Calculated properties

When Tc substituting for Zn in ZnO (zinc oxide) (charge +3, spin 1, about C3v symmetry, nucleus: Zn with 4 O at 1.90 to 2.24 Å, 3.11 Å from the atom with the most spin, mean of 3 alike) is calculated with PBEsol on HSE06 geometries, the quadrupole coupling eQVzz/h of ⁶⁷Zn is 44.4 MHz and the net spin on the atom (in its Voronoi cell) is 0.013 electrons.
When O vacancy decorated with 2 H atoms near the amorphous Al2O3/amorphous SiO2 interface (a-Al2O3 side of interface 1, d = 2.6 Å) is calculated with r²SCAN (remark: one site in one model; the passivant doesn't stay bonded at the defect; includes a wider rearrangement of the stack; not checked against measurements), the binding energy (positive if bound) relative to 2 separate atoms of interstitial H 2.1 Å into the amorphous Al2O3 (Fermi level at mid-gap of amorphous Al2O3) is 2.46 eV.
When a surface O atom (bonded to Si, and to Si of the adsorbate; 0.3 Å below the adsorbate-free surface's top heavy atom) beside the adsorbed product of the step O-SiHMe(OEt)* + O3 → O-SiMe(OEt)(OOOH)* (earlier: SiHMe(OEt)2 binds at O-H and loses OEt as EtOH) on hydroxylated α-cristobalite SiO2(101) (single silanols, 4.9 OH/nm²) (θ = 0.61 nm⁻²) is calculated with r2SCAN on r2SCAN+rVV10 geometries (remark: the product may have lower forms), the Bader charge of O (ground state) is -1.63 e and the Bader charge of O (with the core hole, counting its charge) is -0.91 e.
When a superlattice built from repeated rutile TiO2/GeO2 (101) bilayers (3/1 cation-layer sequence, stress-free, sp. gr. P21/c, ideal rutile axis convention) is calculated with LDA (remark: the same calculation in PBEsol on the r2SCAN+rVV10 structure missed its lab check), the optical permittivity along a is 6.39, the optical permittivity along b is 6.49 and the optical permittivity along c is 7.47.
When a Nb–F defect pair (NbHf–FO) in monoclinic hafnium dioxide (charge 0, spin 1, on the O site with 3 Hf at a mean 2.08 Å, about C1 symmetry, nucleus: Hf with 7 O at 2.02 to 2.26 Å, 3.92 Å from the atom with the most spin) is calculated with r2SCAN on HSE06 geometries, the net spin on the atom (in its Voronoi cell) is 0.014 electrons.
When Te on Sb's site at the Sb core of the 90° Shockley partial in AlSb [F-43m] (Burgers vector 1/6⟨112⟩, line along ⟨110⟩, glide plane (111), core structure: glide set, with the double-period reconstruction, one defect per 17.5 Å of line) is calculated with r²SCAN (remark: not checked against measurements; includes the potential of a charged line, which depends on the cell), the transition level above the bulk valence band (-1/-2, at the core) is 0.59 eV.
We ran RPBE on diffusion of the pair of substitutional B and a vacancy on Si sites in bulk C11b MoSi2 (remark: not checked against measurements) and found that its migration barrier is 0.55 eV.
When a Ta substitutional on Ge (TaGe) in triclinic ordered GeSe0.75S0.25 [P-1] (chemically ordered alloy, 2i lattice site, coordination shell of 1 S and 2 Se with mean radius 2.53 Å) is calculated with HSE06, the distance from the Ta atom to its nearest neighbour, S (charge 0) is 2.50 Å, the displacement of the Ta atom from the lattice site (charge 0) is 0.78 Å, the distance from the Ta atom to its nearest neighbour, S (charge -1) is 2.48 Å, the displacement of the Ta atom from the lattice site (charge -1) is 0.78 Å, the distance from the Ta atom to its nearest neighbour, S (charge -2) is 2.48 Å and the displacement of the Ta atom from the lattice site (charge -2) is 0.82 Å.